Simulation summary

According to HSE06 on r2SCAN+rVV10 geometries, HfO2 in the monoclinic P21/c phase, anion-codoped with N (1.56% of anion sites) and F (1.56% of anion sites) (no applied stress or strain, modeled with a Hf32O62NF cell) (remark: not checked against measurements) has an energy relative to the polar o-phase (Pca2_1) of -73.0 meV per formula unit.

At the binary-encounter-Bethe (BEB) theory on G0W0 levels//ωB97X-D3(BJ) level, gaseous InH2(NH3) (name: amminedihydridoindium) (remark: not checked against measurements) shows a total electron impact ionisation cross-section at 8 eV of 0.384 Å², a total electron impact ionisation cross-section at 10 eV of 0.942 Å², a total electron impact ionisation cross-section at 12 eV of 1.77 Å², a total electron impact ionisation cross-section at 15 eV of 3.02 Å², a total electron impact ionisation cross-section at 20 eV of 4.77 Å² and a total electron impact ionisation cross-section at 30 eV of 7.16 Å².

At the DD-r2SCAN level, the N–vacancy complex (N_C–V_C) in 4H-SiC (one C(h) and one C(k) site, total magnetic moment 0 μB in charge state +1 and 1 μB in charge state 0, metastable configuration for charge 0) shows a (0/+) charge transition level above the VBM of 2.28 eV and a (0/+) charge transition level below the CBM of 1.22 eV.

At the level of a mean-field microkinetic model on rev-vdW-DF2 (worse than guessing on published processes), the Cu(acac)2/purge/HI/purge/H2/purge recipe for thermal ALD of Cu on Cu(111) (doses: 10 Pa for 2 s then 100 Pa for 10 s then 100 Pa for 10 s, with 5 s purges, acac: acetylacetonate) (remark: this model missed its lab check; the precursor already loosens a ligand as it lands; the model has no sink for the precursor's carbon, so any that stays limits growth; by-products leave only because the model's crowding weakens their binding; self-limited growth) shows a net number of Cu atoms deposited per unit area per cycle at 100 °C of 1.4 atoms/nm², a net number of Cu atoms deposited per unit area per cycle at 300 °C of 5.5 atoms/nm² and a net number of Cu atoms deposited per unit area per cycle at 400 °C of 5.7 atoms/nm².

According to HSE06-D3(BJ)//r2SCAN+rVV10, the etch step (*Si)SiF3 + F2(g) → *SiF + SiF4(g) (F2 breaking the last Si-Si back bond; once the site has reacted with 2 F2) on fluorine-terminated silicon (110) with one Si-F bond per top-layer atom (in-plane cell area of 1.25 nm²) (remark: its k-points omit Γ, so the gap may be too wide; may include the relief of strain in an etched pit) has a theoretical band gap Eg of the thin slab after reaction (surface states included, any gas-phase product removed) of 2.45 eV, a highest occupied orbital energy ε_HOMO of the slab relative to E_vac (post-step, any volatile product removed) of -7.44 eV and a lowest unoccupied energy level of the slab relative to vacuum after the reaction step and removal of any gaseous product of -4.99 eV.

According to r²SCAN, Ta diffusion via vacancies in VN (space group P-6m2) (replacing vanadium, with a vanadium-site vacancy as its partner) has a Bader charge on Ta in the most stable configuration of 2.03 e, a m_Ta, lowest-energy state of 0 μB, a relaxation volume in the lowest-energy state of 2.6 Å³ and a shortest Ta-N distance in the lowest-energy state of 2.07 Å.

According to PBEsol ΔSCF on r2SCAN+rVV10 geometries, a Cl atom (bonded to 3 Co of the surface; one of 4 alike) of reacted GeCl4 (split into Ge (on Co) and 4 × Cl (on Co)) on adsorbate-free Co(0001) (1.19 nm⁻² coverage) (remark: not checked against measurements; other products may be lower) has a ΔBE(Cl 2p3/2) vs. Cl bonded to Ge in GeCl4(g) (adsorbate-free surface work function Φ added) of -2.74 eV.

According to PBEsol ΔSCF on r2SCAN+rVV10 geometries, a Cl atom (in Cl3Si; bonded to Si; one of 2 alike) of reacted SiCl4 (split into Cl3Si (on Hf and O) and Cl (on Hf)) on bare monoclinic HfO2(001) (coverage 0.95 per nm²) (remark: not checked against measurements; the surface is metastable, as it has a lower form; includes a rearrangement of the slab; other products may be lower) has a Cl 2p3/2 core-electron binding energy shift (ΔCEBE) relative to Cl bound to Si in an isolated SiCl4 molecule of -0.69 eV.